DFT results

At the PBEsol ΔSCF on r2SCAN+rVV10 geometries level, a surface Ga atom (bonded to 4 O, and to N of the adsorbate; 2.3 Å below the adsorbate-free surface's top heavy atom) beside intact adsorbed NH3 on a-InGaZnO$_{4}$ (6.9 OH/nm²) (coverage 0.86 per nm²) (remark: its lab check passed, but had no case like this; one small patch, and a learned potential made the glass; the surface is metastable, as it has a lower form; its calibration, in a metal, may not carry over) shows a core-level Ga 2p3/2 binding energy (from the vacuum level of the adsorbate-free surface, calibrated to one measured line) of 1122.01 eV.